Computed values

| Crystal | Symmetry | Functional | Remark | Result |
|---|---|---|---|---|
| Ga6CuNi | Cmmm, orthorhombic | r2SCAN | - | Vzz at the Ni nucleus -1.14 ×10²¹ V/m²; nickel electric field gradient (EFG) asymmetry parameter 0.49; size of the Ni NMR quadrupolar coupling CQ 4.45 MHz; highest ν_NQR(Ni) 2.31 MHz; Vzz at the Cu nucleus 1.53 ×10²¹ V/m²; copper electric field gradient (EFG) asymmetry parameter 0.40 |
| C3H9NO3S | P212121, orthorhombic | r²SCAN+SOC | - | spin-splitting energy ΔE (VB) 0.00 meV; conduction-band spin splitting 0.00 meV |
| In5Ni3La2 | Cmc21, orthorhombic | r2SCAN | - | ρλ figure of merit along the worst transport axis 40.4 ×10⁻¹⁶ Ω m² |
| RuRhBa2O6 | C2/m, monoclinic | r2SCAN | - | Vzz at the Rh nucleus 1.94 ×10²¹ V/m²; rhodium electric field gradient (EFG) asymmetry parameter 0.15 |
| Sr2NF | Fd-3m, cubic | r2SCAN | - | conduction-band effective mass 0.42 mₑ |
| Bi2Zr | I4/mcm, tetragonal | r²SCAN+rVV10 | - | Bader partial charge averaged over Zr sites 1.16 e; Bader partial charge averaged over Bi sites -0.58 e |
| AlInY4O | Cmcm, orthorhombic | r2SCAN | - | ε1 at 633 nm -3.2; imaginary part of the dielectric constant at a wavelength of 633 nm 14 |
| CsNaPdH2 | I4mm | r2SCAN | - | me* (DOS) 1.9 mₑ; effective conduction band density of states (300 K) 6.8e+19 cm⁻³; energy difference between the first and second conduction bands 1.50 eV; hole eff. mass 0.70 mₑ; hole density-of-states effective mass 1.9 mₑ; Nv at 300 K 6.6e+19 cm⁻³ |
| La3Si4 | Immm | r2SCAN | - | interband ε2 averaged over 800–2500 nm 29 |
| HfZr4Co5 | P4/mmm | r2SCAN | metallic, and in good metals electrons carry most of the heat | Pugh's ratio B/G 1.93; longitudinal wave velocity 5.21 km s⁻¹; transverse sound velocity 2.89 km s⁻¹; Debye sound velocity vD 3.21 km s⁻¹; θ_Debye 377 K; minimal lattice thermal conductivity (k_min) 0.95 W m-1 K-1 |
| AgF3 | Pnma | r²SCAN shifted to the HSE06 gap | - | real part of the refractive index for E ∥ a at 589 nm 5.00; n (E ∥ b, λ = 589 nm) 4.91; refractive index at 589 nm for light polarized along c 4.84 |
| CuTi3C | Cmcm, orthorhombic | r2SCAN | - | bulk modulus K 160 GPa |
| La4SnAsSe2 | P2/m | r²SCAN+rVV10 | - | La 5d electron count per atom (filled states) 2.0; La 4f electron count per atom (filled states) 0.2; centre of gravity of the occupied La 4f states with respect to the Fermi energy -2.02 eV; Sn 5s electron count per atom (filled states) 1.3; centre of gravity of the occupied Sn 5s states with respect to the Fermi energy -6.83 eV; Sn 5p electron count per atom (filled states) 2.9 |
| AlGaAg | P3m1, trigonal | r2SCAN | - | stiffness matrix element C11 121 GPa; stiffness matrix element C12 69.3 GPa; stiffness matrix element C13 62.8 GPa; stiffness matrix element C33 191 GPa; stiffness matrix element C44 53.5 GPa; stiffness matrix element C14 -0.2 GPa |
| TaPt3 | P63/mmc | r2SCAN | - | ε1 at 633 nm 8.3; imaginary part of the dielectric constant at a wavelength of 633 nm 24 |
| Ru2PrGe2 | I4/mmm, tetragonal | r2SCAN | - | E_f -0.7 eV/atom |
| Al7Ag5La | Imm2, orthorhombic | r2SCAN | - | ε1 at 633 nm -5.1; imaginary part of the dielectric constant at a wavelength of 633 nm 31 |
| Pd2Au3Ga2 | C2/m | r2SCAN | - | stiffness matrix element C46 -2.0 GPa |
| PdHf3 | Cmcm, orthorhombic | r2SCAN | - | E_f -0.3 eV/atom |
| Nb2Bi4O11 | P-1, triclinic | r²SCAN+SOC | - | spin-splitting energy ΔE (VB) 0.00 meV; α (VB spin splitting) 0.00 eV Å; conduction-band spin splitting 0.00 meV; conduction band spin splitting parameter αc 0.00 eV Å |
| ZnSc3N | Cmcm, orthorhombic | r2SCAN | - | DOS(EF) 0.63 per eV per atom |
| ordered Mg1.5Zn0.5Au | P4/mmm, tetragonal | r2SCAN | - | computed energy gap including spin-orbit interaction 0.00 eV |
| V2FeNaO7 | C2, monoclinic | r²SCAN+U shifted to the HSE06 gap | - | 589 nm refractive index along an indicatrix axis inclined at 16° to a 2.14; n (E ∥ b, λ = 589 nm) 2.20; refractive index (589 nm, 29° from c) 2.26 |
| IrScLa | P4/nmm, tetragonal | r2SCAN | - | ε2^inter(3 eV) 15; ε2^inter(5 eV) 9.8 |